DFT results

We ran r2SCAN+rVV10 on tetragonal PrSbTe (P4/nmm) and found that its average volume per atom is 30.2 A^3/atom.
When orthorhombic TiFe₂Ba₃O₈ (Ama2) is calculated with r2SCAN+U, the average volume per atom is 14.4 A^3/atom.